First-principles data

Calculations on TaFe<sub>2</sub>Ni<sub>9</sub> (space group P4/mmm) with r2SCAN meta-GGA yield a calculated band gap of 0.00 eV.
Calculations on MnSnF<sub>6</sub> (space group Fm-3m) with r2SCAN+U yield a calculated band gap of 2.92 eV.